| Crystal | Symmetry | Functional | Drude plasma frequency [eV] | rms electron group velocity at E_F [×10⁵ m/s] | Figure of merit ρ_0λ [×10⁻¹⁶ Ω m²] | ħω_p,min [eV] | Drude plasma energy (maximum over directions) [eV] | Electrical resistivity times electron mean free path (ρ·λ) for transport along the best axis [×10⁻¹⁶ Ω m²] |
|---|---|---|---|---|---|---|---|---|
| La₃Zn₄Si₄ | Immm, #71 | r2SCAN | 2.79 | 4.43 | 29.9 | 2.59 | 3.13 | 24.0 |
| HfNbSb | Pnma | r2SCAN | 3.08 | 4.02 | 22.6 | 2.61 | 3.38 | 18.9 |
| YMg₂Co | P1̄, #2 | r2SCAN | 2.38 | 2.69 | 25.7 | 1.86 | 2.90 | 18.4 |
| BaPd2As2 | P21/m | r2SCAN | 4.03 | 4.91 | 16.7 | 1.48 | 4.82 | 11.7 |